Calculated properties

Compound & Space group & Theory & Result \\
\hline
YMg2Rh4Sn & R-3m & r2SCAN & imaginary dielectric function ε$_{2}$ (interband only) at 3 eV 9.5; imaginary dielectric function ε$_{2}$ (interband only) at 5 eV 8.0 \\
Mn2Al & Cmcm & r2SCAN & imaginary dielectric function ε$_{2}$ (interband only) at 3 eV 12; imaginary dielectric function ε$_{2}$ (interband only) at 5 eV 8.9 \\
Y$_{3}$As$_{2}$Se & Immm & r2SCAN & imaginary dielectric function ε$_{2}$ (interband only) at 0.5 eV 1.8; imaginary dielectric function ε$_{2}$ (interband only) at 0.75 eV 0.71; imaginary dielectric function ε$_{2}$ (interband only) at 1 eV 0.33; imaginary dielectric function ε$_{2}$ (interband only) at 1.25 eV 0.20; imaginary dielectric function ε$_{2}$ (interband only) at 1.5 eV 0.17; imaginary dielectric function ε$_{2}$ (interband only) at 2 eV 3.4 \\
RhGe$_{2}$Te$_{2}$Se$_{2}$ & C2/m & r2SCAN+rVV10 & imaginary dielectric function ε$_{2}$ (interband only) at 3 eV 11; imaginary dielectric function ε$_{2}$ (interband only) at 5 eV 10 \\
HfZrGe & P-62m & r2SCAN & imaginary dielectric function ε$_{2}$ (interband only) at 0.5 eV 43; imaginary dielectric function ε$_{2}$ (interband only) at 0.75 eV 24; imaginary dielectric function ε$_{2}$ (interband only) at 1 eV 17; imaginary dielectric function ε$_{2}$ (interband only) at 1.25 eV 20; imaginary dielectric function ε$_{2}$ (interband only) at 1.5 eV 25; imaginary dielectric function ε$_{2}$ (interband only) at 2 eV 31 \\
VNi2Pt & I4/mmm & r2SCAN & imaginary dielectric function ε$_{2}$ (interband only) at 3 eV 19; imaginary dielectric function ε$_{2}$ (interband only) at 5 eV 6.0 \\
ScCuZn & P-6m2 & r2SCAN & imaginary dielectric function ε$_{2}$ (interband only) at 3 eV 7.1; imaginary dielectric function ε$_{2}$ (interband only) at 5 eV 9.9 \\
Ni6PtSb & P-6m2 & r2SCAN & imaginary dielectric function ε$_{2}$ (interband only) at 3 eV 11; imaginary dielectric function ε$_{2}$ (interband only) at 5 eV 6.5 \\